Calculated properties

Within harmonic transition-state theory on rev-vdW-DF2, the reaction Hf(CH3NCH2)(N(CH3)2)* → Hf(N(CH3)2)* + CH3NCH2* on Hf/N-terminated HfN(100) (remark: this method missed its lab check on barriers; the program warned about an electronic state; the saddle has no imaginary mode on a rigid slab) is found to have a log10 of the forward rate constant in s⁻¹ (200 °C) of -6.1, a log10 of the forward rate constant in s⁻¹ (300 °C) of -2.9, a log10 of the forward rate constant in s⁻¹ (400 °C) of -0.6 and a log10 of the backward rate constant in s⁻¹ (300 °C, per site at unit coverages) of 8.8.
Within r2SCAN+rVV10//rev-vdW-DF2, the formation of solid RhAl from gaseous Rh(CH<sub>2</sub>CHCH<sub>2</sub>)<sub>3</sub> and Al(CH<sub>3</sub>)<sub>3</sub> with release of 2 CH<sub>3</sub>CHCH<sub>2</sub>(g) and 3 C<sub>2</sub>H<sub>4</sub>(g) (remark: this method missed its lab check, putting depositions too far uphill) is found to have an electronic reaction energy of -1.80 eV, a reaction free energy with each gas at 1 bar (200 °C) of -3.93 eV, a reaction free energy with each gas at 1 bar (300 °C) of -4.36 eV and a reaction free energy with each gas at 1 bar (400 °C) of -4.78 eV.
Within r2SCAN+rVV10//rev-vdW-DF2, the Langmuir–Hinshelwood step SiCl* + H* → HCl* + Si* on Si-terminated NiSi<sub>2</sub>(111) (remark: the same calculation in rev-vdW-DF2 missed its lab check) is found to have an activation barrier from the separately adsorbed reactants of 1.51 eV.
the reaction SiH<sub>2</sub>(a) → SiH(a) + H(a) on δ-Ni<sub>2</sub>Si(100), Ni termination, b < a < c axis convention was studied in r2SCAN+rVV10//rev-vdW-DF2 (remark: not checked against measurements), where its reaction energy (each species adsorbed separately) equals 0.02 eV.
Within r2SCAN ΔSCF on r2SCAN+rVV10 geometries, an O atom (in a molecule with no bond to the surface; bonded to C; accepting 2 H bonds from O) of intact adsorbed tBuCOOH on amorphous SiO2 with 4.1 OH per nm² (coverage 0.69 per nm²) (remark: its lab check passed, but had no case like this; one small patch, and a learned potential made the glass; the surface is metastable, as it has a lower form) is found to have a core-level O 1s binding energy (from the vacuum level of the adsorbate-free surface, calibrated to one measured line) of 538.10 eV, a core-level O 1s binding-energy shift (relative to the substrate's own line) of -0.10 eV, an initial-state part of the O 1s shift (relative to the substrate's own line) of -0.02 eV and a final-state (screening) part of the O 1s shift (relative to the substrate's own line) of -0.08 eV.
Within RPBE, O interstitial at an asymmetric CSL boundary in bcc Mo, Σ = 17, θ = 61.9°, boundary planes (1 -5 5)/(-7 -1 1) (MLFF-screened site, rank 38 out of 60 counting from the most stable, areal solute concentration 0.71 atoms/nm²) (remark: not checked against measurements; may depend on the cell's size) is found to have a segregation energy from its most stable site in bulk Mo (negative if bound) of -0.70 eV.
Within r2SCAN ΔSCF on r2SCAN+rVV10 geometries, a C atom (bonded to 2 H, C and Ga; one of 2 alike) of intact adsorbed GaEt3 on bare α-Al2O3(0001) (coverage 0.73 per nm²) (remark: its lab check passed, but had no case like this; at best metastable, as a reacted form is lower) is found to have a core-level C 1s binding energy (from the vacuum level of the adsorbate-free surface, calibrated to one measured line) of 289.21 eV.
the gas-phase ion-pair formation e⁻ + Ru(CO)2(PMe3) → Ru(CO)(PMe3)⁻ + CO⁺ + e⁻ was studied in PBE0-D3(BJ)//ωB97X-D3(BJ) (remark: not checked against measurements), where its thermochemical threshold energy at 0 K equals 15.49 eV.